Simulation summary

Within r²SCAN on HSE06 geometries, a defect pair of the O vacancy and Hf-site W in monoclinic HfO2 (space group P2_1/c) (charge -1, spin 3/2, on the O site with 3 Hf at a mean 2.08 Å, about C1 symmetry, nucleus: Hf with 6 O at 2.04 to 2.25 Å, 2.95 Å from the atom with the most spin) (remark: hardly checked against measurements for such a metal; the isotropic part lacks core polarization) is found to have an A_iso(¹⁷⁷Hf) of -14.9 MHz and a dipolar ¹⁷⁷Hf hyperfine coupling constant T (A∥ = a_iso + 2T) of 0.59 MHz.